Calculated properties

formula  symmetry  case  theory  result
Ti6AuAs2  #189  (10-10)-oriented surface, 6.1 Å slab  r²SCAN+D3(BJ)-ATM+SOC  DOS near EF (about ±0.2 eV) 1.488 states/eV per atom
Ca2Ni2Ga3  #12  (100)-oriented surface, 8.9 Å slab  PBEsol  DOS near EF (about ±0.2 eV) 0.662 states/eV per atom
WRh3  #139  (100)-oriented surface, 9.5 Å slab  r²SCAN+SOC  DOS near EF (about ±0.2 eV) 0.837 states/eV per atom
Ti2Sn  -  (10-10) surface slab, ca. 8 Å thick, outermost tin exchanged for silicon  r²SCAN  DOS near EF (about ±0.2 eV) 0.877 states/eV per atom; spin polarization around the Fermi energy 7.80 %; highest spin magnetic moment among all atomic sites 0.759 μ_B
La2Rh2Pd  #127  (101)-oriented surface, 5.1 Å slab  HSE06  DOS near EF (about ±0.2 eV) 0.390 states/eV per atom
Ti8Al  #139  (001)-oriented surface, 5.9 Å slab  HSE03  DOS near EF (about ±0.2 eV) 0.928 states/eV per atom
TiTaNbIr  #216  (110)-oriented surface, 11.2 Å slab  r²SCAN  DOS near EF (about ±0.2 eV) 0.864 states/eV per atom
LaPdSn  #189  (10-10)-oriented surface, 19.7 Å slab  PBEsol  DOS near EF (about ±0.2 eV) 0.450 states/eV per atom